Computed values

Calculations on gaseous YCl3(py) (name: trichloro(pyridine)yttrium) with binary-encounter-Bethe (BEB) theory on Hartree-Fock orbitals with an ωB97M-V threshold (remark: not checked against measurements) yield an electron-impact ionization rate coefficient (Maxwellian electrons, kT = 2 eV) of 4.7e-16 m³/s, an electron-impact ionization rate coefficient (Maxwellian electrons, kT = 3 eV) of 4.4e-15 m³/s, an electron-impact ionization rate coefficient (Maxwellian electrons, kT = 5 eV) of 3.1e-14 m³/s and an electron-impact ionization rate coefficient (Maxwellian electrons, kT = 10 eV) of 1.7e-13 m³/s.

Calculations on gaseous Ta(NEt)H3 (name: (ethylimido)trihydridotantalum) with binary-encounter-Bethe (BEB) theory on G0W0 levels//ωB97X-D3(BJ) (remark: not checked against measurements) yield an electron-impact ionization rate coefficient (Maxwellian electrons, kT = 2 eV) of 4.2e-16 m³/s, an electron-impact ionization rate coefficient (Maxwellian electrons, kT = 3 eV) of 3.5e-15 m³/s, an electron-impact ionization rate coefficient (Maxwellian electrons, kT = 5 eV) of 2.2e-14 m³/s and an electron-impact ionization rate coefficient (Maxwellian electrons, kT = 10 eV) of 1.1e-13 m³/s.